HgBr$_{2}$ (space group No. 164)
functional: r2SCAN+rVV10
average electron effective mass: 0.27 mₑ

TlUBr$_{6}$ (space group No. 9)
functional: r2SCAN+rVV10
average electron effective mass: 6.90 mₑ

KLa$_{2}$NbO$_{6}$ (space group No. 12)
functional: DFT (r2SCAN)
average electron effective mass: 2.80 mₑ

NaSn2(AsO4)3 (space group R-3c)
functional: DFT (r2SCAN)
average electron effective mass: 0.36 mₑ

VBr$_{2}$ (space group No. 166)
functional: r2SCAN+U+rVV10
average electron effective mass: 2.60 mₑ

Rb$_{2}$O$_{2}$ (space group No. 71)
functional: DFT (r2SCAN)
average electron effective mass: 0.71 mₑ

C$_{17}$H$_{18}$BrO$_{2}$P (space group No. 2)
functional: r2SCAN+rVV10
average electron effective mass: 4.40 mₑ

BaYAgSe$_{2}$S (space group No. 63)
functional: r2SCAN+rVV10
average electron effective mass: 0.62 mₑ

KTl2AsBr6 (space group R-3)
functional: r2SCAN+rVV10
average electron effective mass: 1.10 mₑ

Ba$_{2}$VO(PO$_{4}$)$_{2}$ (space group No. 15)
functional: r2SCAN+U
average electron effective mass: 44.00 mₑ

FrGeH$_{3}$ (space group No. 31)
functional: r2SCAN+rVV10
average electron effective mass: 0.65 mₑ

Rb$_{2}$TlAlO$_{4}$ (space group No. 82)
functional: DFT (r2SCAN)
average electron effective mass: 0.53 mₑ

C$_{6}$H$_{11}$BrN$_{2}$O (space group No. 2)
functional: r2SCAN+rVV10
average electron effective mass: 14.00 mₑ

SrLa2Cr2O7 (space group I4/mmm)
functional: r2SCAN+U
average electron effective mass: 1.10 mₑ

NaClO$_{4}$ (space group No. 62)
functional: DFT (r2SCAN)
average electron effective mass: 0.61 mₑ

Cu2CdGeSe3S (space group Cm)
functional: DFT (r2SCAN)
average electron effective mass: 0.08 mₑ

Lu2GeO5 (space group P21/c)
functional: DFT (r2SCAN)
average electron effective mass: 0.44 mₑ

TlPu$_{2}$I$_{6}$ (space group No. 162)
functional: r2SCAN+rVV10
average electron effective mass: 19.00 mₑ

AmSn$_{3}$I$_{8}$ (space group No. 156)
functional: r2SCAN+rVV10
average electron effective mass: 0.40 mₑ

KPuO2 (space group P63/mmc)
functional: DFT (r2SCAN)
average electron effective mass: 8.00 mₑ

K$_{3}$MgBr$_{5}$ (space group No. 140)
functional: r2SCAN+rVV10
average electron effective mass: 0.36 mₑ

Cs3Rb4KF8 (space group R-3m)
functional: DFT (r2SCAN)
average electron effective mass: 0.47 mₑ

Hf$_{2}$Pt$_{2}$GaBi (space group No. 122)
functional: DFT (r2SCAN)
average electron effective mass: 0.75 mₑ

La2CuScS5 (space group Pnma)
functional: DFT (r2SCAN)
average electron effective mass: 0.63 mₑ

CsKNaAs (space group P-3m1)
functional: r2SCAN+rVV10
average electron effective mass: 0.19 mₑ

C$_{9}$H$_{9}$N$_{3}$O$_{4}$ (space group No. 2)
functional: r2SCAN+rVV10
average electron effective mass: 7.20 mₑ

Ag4PbCl6 (space group Cm)
functional: r2SCAN+rVV10
average electron effective mass: 0.41 mₑ

C10H8O2 (space group P-1)
functional: r2SCAN+rVV10
average electron effective mass: 4.60 mₑ

C$_{13}$H$_{13}$Cl$_{2}$NO (space group No. 4)
functional: r2SCAN+rVV10
average electron effective mass: 9.00 mₑ

SmCuTeS (space group Pbca)
functional: DFT (r2SCAN)
average electron effective mass: 0.33 mₑ

GaF$_{3}$ (space group No. 221)
functional: DFT (r2SCAN)
average electron effective mass: 0.42 mₑ

RbVBP2O8(OH) (space group P21/c)
functional: r2SCAN+U
average electron effective mass: 19.00 mₑ